First-principles data

crystal, space group, case, method, result
Cd3Zn2S3Se2, R3m, -, LDA, electron effective mass 0.10 m_e
Sn2Ge3Se2TeS2, Cm, -, PBEsol, mean distance from Te to its 6 nearest neighbours 2.989 Å; mean distance from S to its 6 nearest neighbours 2.904 Å
Cu3Au-type Ag3Au, -, -, PBE, density 12.14 g/cm³; mean distance to the nearest neighbour 2.930 Å; lattice constant a 4.144 Å; mean distance from Au to its 12 nearest neighbours 2.930 Å; mean distance from Ag to its 12 nearest neighbours 2.930 Å
rock-salt LaO, Fm-3m, "N_O defect, 1 in 16", PBEsol, lattice constant a 5.108 Å; mean distance from the doped site to its 6 nearest neighbours 2.540 Å; change in volume per atom 0.552 %
Y2In(11-20) slab, P6_3/mmc, 10.6 Å film, PBEsol, mean distance to the nearest neighbour 3.165 Å; distance between the film's outermost nuclei 8.424 Å; shortest distance between two atoms 3.050 Å
NbTiN2, P-3m1, -, PET-OMat-S (machine-learned potential), formation energy -1.23 eV/atom
GaP, R-3m, "neutral Vac_P defect, 28-atom cell, Ga-rich", PET-OMat-S (machine-learned potential), formation energy 1.78 eV
TiNiGe2(110) slab, Pmn2_1, 9.8 Å film, PBE, calculated band gap 0.00 eV
ordered AlP0.8As0.2, Cm, "neutral Vac_P defect (site 1 of 2), 30-atom cell", PBE, calculated widest gap near the Fermi level 0.762 eV; calculated gap between filled and empty levels 0.149 eV
Ga2PSb, P3m1, "(11-20) surface, 4.1 Å film", PBE, ionization potential 5.16 eV
Sc5InN6, C2/m, -, optB88-vdW, hole mass (harmonic mean over directions) 0.382 m_e
D019 YAl3, P63/mmc, "neutral Y vacancy, 24-atom cell, Al-rich", r2SCAN, formation energy 1.67 eV